Calculated properties

DFT (PBEsol) run on Rb3HCl2, (11-20) film, about 9 Å thick ({110} on the underlying cubic axes), with K for the outermost Rb finished: conduction band minimum below the vacuum level = 1.07 eV
DFT (LDA) run on InGaS2Se (Cm), (010) surface, 3.8 Å film finished: conduction band minimum below the vacuum level = 4.00 eV
hybrid DFT (HSE06) run on Ag2AlF5 (Immm), (010) surface, 14.0 Å film finished: conduction band minimum below the vacuum level = 4.96 eV
MS-B86bl run on Y2Ge3N4O3, (100) thin film, about 8 Å thick (on the ordered crystal's own axes), with Sb for the outermost N finished: conduction band minimum below the vacuum level = 3.74 eV
DFT (r2SCAN) run on Ag2WSe4, sheet finished: conduction band minimum below the vacuum level = 4.01 eV
HSEsol run on CaS2C2O6F6 (R-3), 2D sheet, 1 layer finished: conduction band minimum below the vacuum level = 0.82 eV
DFT (LDA) run on Sr2Ag2ZrS5 (C2/m), (010) surface, 5.8 Å film finished: conduction band minimum below the vacuum level = 4.69 eV
rVV10+SOC run on NpO2F2 (R-3m), sheet, 1 layer finished: conduction band minimum below the vacuum level = 7.43 eV
DFT (r2SCAN) run on Pb2CGe (R3m), (11-20) surface, 8.1 Å film finished: conduction band minimum below the vacuum level = 3.82 eV
DFT (LDA) run on Cs2SiH6 (Fm-3m), (110) surface, 11.8 Å film finished: conduction band minimum below the vacuum level = 2.34 eV
HISS run on HfAsP (P4/nmm), (100) surface, 3.6 Å film finished: conduction band minimum below the vacuum level = 4.54 eV
BLYP run on Ca3TaN3 (Cmcm), (001) surface, 5.1 Å film finished: conduction band minimum below the vacuum level = 0.92 eV
hybrid DFT (HSE06) run on ordered In0.2Ga0.2Al0.6Sb (Imm2), (010) surface, 8.8 Å film finished: conduction band minimum below the vacuum level = 3.86 eV
optPBE-vdW run on MnTeMoO6, 2D sheet finished: conduction band minimum below the vacuum level = 5.04 eV
DFT (r2SCAN) run on Cs2AgBiCl6 (I4/m), (100) surface, 3.8 Å film finished: conduction band minimum below the vacuum level = 5.32 eV
DFT (r2SCAN) run on KGeO6I (P312), (11-20) surface, 7.6 Å film finished: conduction band minimum below the vacuum level = 5.51 eV